## SrCa<sub>2</sub>(CO<sub>3</sub>)<sub>3</sub> (P31c)
derived from diffusion Monte Carlo on cohesion (with LDA's fixed nodes) and from the RPA on formation and cohesion (on r²SCAN's orbitals) results
shortfall of the RPA's cohesive energy: 0.30 eV per atom